First-principles data

formula  symmetry  system  theory  calculated band gap [eV]
Ta₂W₄Mo  R3̄m, no. 166  uniaxially strained by +1.6% along [0001], zero transverse strain  BEEF-vdW  0.00
Ni₂Ga₂Sn  P3̄m1, no. 164  under biaxial strain of -4.5% in the (0001) plane  LDA  0.00
Ba₂SH₂  P3̄m1, no. 164  P = 1.5 GPa  r2SCAN  2.43
In₂AlGaN₃P  Cm, no. 8  -  HSE06  0.00